DFT results

LuSc2S4 (C2/m) was studied in HSE12s, where its computed band gap equals 0.00 eV.
GaAl2PN2 (P3m1) was studied in DFT (LDA), where its energy of formation equals -0.73 eV per atom.
InGa2N3 (Imm2) ((100) in-plane biaxial strain of +1%) was studied in DFT (PBEsol), where its longest distance from In to its first shell of neighbours equals 2.167 Å and its strain normal to the (100) plane equals -0.612 %.
K2HgSnSSe3 (Cm) was studied in DFT (r2SCAN), where its energy of formation equals -0.82 eV per atom.
CaAl2C2 (P-3m1) was studied in rSCAN, where its hole mass (harmonic mean over directions) equals 0.466 m_e.
Measurements on unstrained CdGa2Se4 (I-4) find a smallest direct gap of 2.43 eV (optical absorption). Within evGW0@r²SCAN, CdGa2Se4 (P-42m) (at the lattice parameters of ZnGa2Se4) is found to have a computed smallest direct gap of 2.521 eV.
Within SevenNet-0 (machine-learned potential), MgZn3Si4O12 (C2) is found to have a shear modulus (Hill average) of 30.06 GPa, a Young's modulus (Hill average) of 82.54 GPa, a highest zone-centre vibration of the computed cell of 1071 cm⁻¹, an energy of mixing from ZnSiO3 and MgSiO3 in the Ibam structure of -1.133 meV/atom, a Poisson's ratio (Hill average) of 0.373 and a longitudinal speed of sound in a polycrystal of 7.003 km/s.
Within DFT (r2SCAN), BaBi2B2O7 (R32) (remark: without LO-TO splitting) is found to have a top optical phonon of 914 cm⁻¹.
Within PBEsol+D3(BJ), CsIF2 (P63/mmc) is found to have an elastic constant C44 of -1.93 GPa.
Heusler NbRu2Al (+1.5% biaxial strain parallel to (001), zero out-of-plane strain) was studied in hybrid DFT (HSE06) (remark: doubtful), where its computed smallest direct gap equals 0.602 eV.
Within DFT (PBEsol), Ag3SbO4 (P-43n) is found to have a computed band gap of 0.00 eV.
Within MS0, Sr2YAgF8 (I4/mmm) is found to have a mean electron mass of 0.63 electron masses.